[r2SCAN+rVV10] C4H4O4N2 (space group P21/c): rms displacement at 298 K (C, a) = 0.173 Å, rms displacement at 298 K (C, b) = 0.149 Å, rms displacement at 298 K (C, c) = 0.148 Å, rms displacement at 298 K (H, a) = 0.254 Å, rms displacement at 298 K (H, b) = 0.179 Å, rms displacement at 298 K (H, c) = 0.223 Å
[r²SCAN] Cu2CdGeTe2S2 (space group C2): rms displacement at 298 K (Cu, a) = 0.131 Å, rms displacement at 298 K (Cu, b) = 0.131 Å, rms displacement at 298 K (Cu, c) = 0.132 Å, rms displacement at 298 K (Cd, a) = 0.131 Å, rms displacement at 298 K (Cd, b) = 0.124 Å, rms displacement at 298 K (Cd, c) = 0.123 Å
[r²SCAN] Ag2HgGeS4 (space group Pc, No. 7): rms displacement at 298 K (Ge, a) = 0.106 Å, rms displacement at 298 K (Ge, b) = 0.108 Å, rms displacement at 298 K (Ge, c) = 0.109 Å, rms displacement at 298 K (S, a) = 0.129 Å, rms displacement at 298 K (S, b) = 0.141 Å, rms displacement at 298 K (S, c) = 0.133 Å
[r2SCAN+rVV10] Cu2ZnSnTe3Se (space group Cm, No. 8): rms displacement at 298 K (Cu, a) = 0.129 Å, rms displacement at 298 K (Cu, b) = 0.131 Å, rms displacement at 298 K (Cu, c) = 0.133 Å, rms displacement at 298 K (Zn, a) = 0.123 Å, rms displacement at 298 K (Zn, b) = 0.123 Å, rms displacement at 298 K (Zn, c) = 0.121 Å
[r2SCAN+rVV10] CdIn4P4S (space group R3m, No. 160): rms displacement at 298 K (Cd, c) = 0.115 Å, rms displacement at 298 K (Cd, perpendicular to c) = 0.133 Å, rms displacement at 298 K (In, c) = 0.109 Å, rms displacement at 298 K (In, perpendicular to c) = 0.106 Å, rms displacement at 298 K (P, c) = 0.103 Å, rms displacement at 298 K (P, perpendicular to c) = 0.101 Å
[r²SCAN] KH3PO3F (space group P21/c, No. 14): rms displacement at 298 K (K, a) = 0.151 Å, rms displacement at 298 K (K, b) = 0.164 Å, rms displacement at 298 K (K, c) = 0.167 Å, rms displacement at 298 K (H, a) = 0.195 Å, rms displacement at 298 K (H, b) = 0.216 Å, rms displacement at 298 K (H, c) = 0.207 Å
[r2SCAN+rVV10] Ag2HgGeTeS3 (space group Cm, No. 8): rms displacement at 298 K (S, a) = 0.136 Å, rms displacement at 298 K (S, b) = 0.142 Å, rms displacement at 298 K (S, c) = 0.130 Å
[r2SCAN+rVV10] Sr2GaAlSe5 (space group Cmc21, No. 36): rms displacement at 298 K (Al, a) = 0.102 Å, rms displacement at 298 K (Al, b) = 0.111 Å, rms displacement at 298 K (Al, c) = 0.112 Å, rms displacement at 298 K (Se, a) = 0.104 Å, rms displacement at 298 K (Se, b) = 0.108 Å, rms displacement at 298 K (Se, c) = 0.100 Å
[r²SCAN] LiLa2IrO6 (space group P21/c): rms displacement at 298 K (Ir, a) = 0.061 Å, rms displacement at 298 K (Ir, b) = 0.064 Å, rms displacement at 298 K (Ir, c) = 0.061 Å, rms displacement at 298 K (O, a) = 0.088 Å, rms displacement at 298 K (O, b) = 0.091 Å, rms displacement at 298 K (O, c) = 0.089 Å
[r2SCAN+rVV10] GaGeAsS (space group P3m1, No. 156): rms displacement at 298 K (S, c) = 0.129 Å, rms displacement at 298 K (S, perpendicular to c) = 0.094 Å
[r²SCAN] MnAl2SeS3 (space group P1, No. 1): rms displacement at 298 K (Mn, a) = 0.110 Å, rms displacement at 298 K (Mn, b) = 0.106 Å, rms displacement at 298 K (Mn, c) = 0.117 Å, rms displacement at 298 K (Al, a) = 0.101 Å, rms displacement at 298 K (Al, b) = 0.101 Å, rms displacement at 298 K (Al, c) = 0.096 Å
[r2SCAN+rVV10] MgBeSn2As4 (space group I-4): rms displacement at 298 K (Mg, c) = 0.109 Å, rms displacement at 298 K (Mg, perpendicular to c) = 0.111 Å, rms displacement at 298 K (Be, c) = 0.107 Å, rms displacement at 298 K (Be, perpendicular to c) = 0.109 Å, rms displacement at 298 K (Sn, c) = 0.093 Å, rms displacement at 298 K (Sn, perpendicular to c) = 0.098 Å